Computed values

Ti2NbRh3 [P4/mmm], V(Nb)⁰ defect, simulation box of 24 atoms by DFT-HSE06 → density of states within about 0.4 eV of the Fermi energy 0.536 states/eV per atom
Li2OsCl6 [R-3], Zn(Li) defect, 1 out of 8 by DFT-r2SCAN → density of states within about 0.4 eV of the Fermi energy 0.294 states/eV per atom, degree of spin polarisation around EF -97.42 %, net magnetic moment of the simulation cell (spin only) 7 μ_B, highest spin moment of any atom 1.179 μ_B
Sr2NiCu [R3m] by DFT-r2SCAN → formation energy per atom -0.04 eV per atom
RbAuF6 [R-3], F(i)⁰ defect, pure-element reservoirs, 24-atom supercell by DFT-r2SCAN → E_form 0.93 eV
MoPO4 [Cmcm] by PBEsol+DMFT (remark: not the ground state) → long-time d-shell moment in the paramagnet (maximum over sites) 2.843 μ_B, largest instantaneous d-electron local moment 2.990 μ_B
La2RuFeSi4 [Amm2] by DFT-r2SCAN → bulk modulus 114 GPa
NbW3Rh4Ni8 [I4/mmm] by DFT-PBEsol → formation energy per atom -0.13 eV per atom
TiPdIn [P63/mmc], N(i)⁰ defect, pure-element reservoirs, 36-atom supercell by BEEF-vdW (remark: doubtful: it includes the strain energy of another functional's geometry) → E_form 0.47 eV
In3GaN4 [R-3m] by HSE12s → calculated widest band gap in the vicinity of the Fermi level 1.479 eV, calculated HOMO-LUMO gap 1.479 eV
Ca2MgSe3 [Immm], (100) face, film thickness 6.1 Å by r2SCAN+D3(BJ)-ATM → surface energy per unit area 1.09 J m-2
iron monosilicide [Pm-3m], Ge(Fe) defect, 1 out of 16 by MACE-MPA-0 (machine-learned potential) → substitution energy E_sub 4.46 eV
CaLa2Te3 [P-3m1] by DFT-HSE06 → density of states within about 0.2 eV of the Fermi energy 0.339 states/eV per atom
Ti10Ga3As3 [P-62m], Nb substituting for Ti (next to 2 As, 3 Ga and 10 Ti), 1 in 20 by r2SCAN+rVV10 → density of states within about 0.4 eV of the Fermi energy 0.701 states/eV per atom
La2PdAu3Ge4 [P4mm], In(Au) defect (5-fold site), 1 out of 12 by r2SCAN+SOC → density of states within about 0.4 eV of the Fermi energy 0.356 states/eV per atom
Cu2HgSiTe2S2 [Fmm2] by DFT-HSE06 → formation energy per atom -0.33 eV per atom
MgSc2SnO6 [P-3m1], (10-10) face, film thickness 5.8 Å by DFT-PBEsol → VBM depth below vacuum 5.67 eV
Ag2Bi2O2SSe [P4mm], P(Se) defect, 1 out of 4 by BEEF-vdW (remark: doubtful: the moment doesn't fit the electron count, so bands are partly filled on this k-mesh) → net magnetic moment of the simulation cell (spin only) 0.629 μ_B, highest spin moment of any atom 0.132 μ_B
Sr2CaIr [Pnma] by PET-OMat-S (machine-learned potential) → Hill-averaged shear modulus GH 16.47 GPa, E_VRH 41.58 GPa, Poisson's ratio (Voigt–Reuss–Hill average) 0.262, polycrystalline longitudinal sound velocity 3.193 km/s, transverse sound velocity vt of the polycrystalline aggregate 1.813 km/s, Debye temperature derived from elastic moduli 185.7 K
Ba8AuN2 [P-1], O(N) defect, 1 out of 6 by DFT-PBEsol → lattice constant a 7.300 Å, lattice parameter b 9.247 Å, c 9.254 Å, mean dopant-site bond length (CN = 4) 2.483 Å, relative change in volume per atom -0.503 %
Ga2NP [Pmc21], (110) face, film thickness 6.1 Å by DFT (LDA) → VBM depth below vacuum 5.76 eV
inverse spinel nickel aluminate [Imma] by DFT-PBEsol → highest spin moment of any atom 1.531 μ_B
CaPdAlGe [R3m] by r2SCAN-L → density of states within about 0.4 eV of the Fermi energy 0.471 states/eV per atom
wurtzite zinc oxide, Na(Zn) defect, 1 out of 18 by DFT-HSE06 → calculated widest band gap in the vicinity of the Fermi level 2.553 eV, calculated HOMO-LUMO gap 0.000 eV; vs lab value: undoped ZnO (wurtzite, P63mc): band gap = 3.2 eV
GdYCuO4 [Cmcm] by DFT-PBEsol → formation energy per atom -2.74 eV per atom
YRu2Ga2C [P4/mmm], V(Ga)⁰ defect, simulation box of 24 atoms by DFT-r2SCAN → density of states within about 0.4 eV of the Fermi energy 0.388 states/eV per atom
HfTi2NbN4 [P4mm], neutral Ti-on-Nb antisite, 32-atom cell, from the pure elements by DFT-r2SCAN → E_form -1.64 eV
NaHf3O6 [Cm] by DFT-r2SCAN → theoretical density 8.763 g/cm³, average nearest-neighbour interatomic distance 2.082 Å, lattice constant a 14.16 Å, lattice parameter b 3.170 Å, c 5.530 Å, conventional unit-cell parameter β 91.92 °
Cu2ZnSiS3Se [Ama2] by SevenNet-0 (machine-learned potential) → Hill-averaged shear modulus GH 24.17 GPa, E_VRH 65.01 GPa, maximum phonon frequency at Γ (simulation cell) 443.8 cm⁻¹, Poisson's ratio (Voigt–Reuss–Hill average) 0.344, polycrystalline longitudinal sound velocity 4.875 km/s, transverse sound velocity vt of the polycrystalline aggregate 2.374 km/s
hafnium oxide [C2/m], (100) face, film thickness 7.7 Å by DFT-r2SCAN → CBM depth below vacuum 2.76 eV; vs lab value: HfO2 (phase not stated): electron affinity = 2.5 eV
Al2TaNbO8 [Cm] by GW (G0W0 from r2SCAN) → calculated widest band gap in the vicinity of the Fermi level 5.977 eV, calculated HOMO-LUMO gap 5.977 eV
Co2Ni6SiGe3 [Pm], V(Co)⁰ defect (next to 5 Ge and 8 Ni), simulation box of 24 atoms by DFT-PBEsol → density of states within about 0.4 eV of the Fermi energy 0.573 states/eV per atom
Ni3AuSb8 [R-3], (0001) face, film thickness 10.9 Å by DFT-r2SCAN → density of states within about 0.2 eV of the Fermi energy 0.570 states/eV per atom